compound, system, method, remark, result
"Pca2₁ ZrO2 with 3.12% Ca on cation sites, compensated by vacancies on 1.56% of O sites", "(111) epitaxial film, biaxial strain of -1%, alloy modelled by one Zr31CaO63 SQS, spatially uniform switching where the spacer layers turn polar and the polar layers turn into spacers", r2SCAN+rVV10, -, transition-state volume per cation 33.88 Å³; computed bandgap energy (at the transition state) 4.12 eV
polar o-phase of ZrO2 (space group Pca2_1) doped with V at 12.5% of cation sites and charge-balanced by vacancies on 3.12% of cation sites, "unstressed, one Zr27V4O64 SQS, +P to −P along the lowest unconstrained path located, 32 f.u. switched", r2SCAN+rVV10, -, transition-state volume per cation 33.86 Å³; computed bandgap energy (at the transition state) 2.04 eV
polar o-Hf0.5Zr0.5O2 co-doped with cation-site La (12.5%) and anion-site F (6.25%), "fully relaxed, single Hf14Zr14La4O60F4 SQS", r2SCAN+rVV10, -, "unit-cell volume per cation site 35.27 Å³; average anion off-centering along the polar direction, relative to the fluorite sites 0.254 Å"
"(Hf, C)-codoped AlN in the layered hexagonal structure (buckling fixed at zero, 8.33% cation and 8.33% anion substitution, respectively)", "fully relaxed, single Al44Hf4C4N44 SQS", r2SCAN+rVV10, -, unit-cell volume per cation site 20.39 Å³; unit-cell c/a ratio 1.271
"AlN (wurtzite), Y content 4.17% of cation sites", "zero external stress, single Al46Y2N48 SQS cell, concerted ferroelectric switching via layered hexagonal geometry", r2SCAN+rVV10, -, transition-state volume per cation 20.12 Å³; (c/a)_TS 1.292; computed bandgap energy (at the transition state) 3.66 eV
wurtzite AlN with B on 6.25% of the cation sites, "stress-free, one quasi-random Al45B3N48 cell", r2SCAN+rVV10, -, "unit-cell volume per cation site 20.12 Å³; unit-cell c/a ratio 1.603; mean dimensionless internal parameter, u 0.3813"
polar orthorhombic (Pca21) ZrO2 with Ba on 3.12% of the cation sites and compensating vacancies on 1.56% of the O sites, "(111) film at -1% biaxial strain, one quasi-random Zr31BaO63 cell, uniform polarization reversal with the polar and spacer layers swapping roles", r2SCAN+rVV10, -, transition-state volume per cation 34.18 Å³; computed bandgap energy (at the transition state) 4.26 eV
"polar orthorhombic (Pca21) HfO2 with Al on 6.25% of the cation sites, Y on 6.25% of the cation sites and compensating vacancies on 3.12% of the O sites", "stress-free, one quasi-random Hf28Al2Y2O62 cell, lowest unconstrained path found for polarization reversal in 32 formula units", r2SCAN+rVV10, the polar phase is strongly distorted, transition-state volume per cation 33.28 Å³; computed bandgap energy (at the transition state) 4.22 eV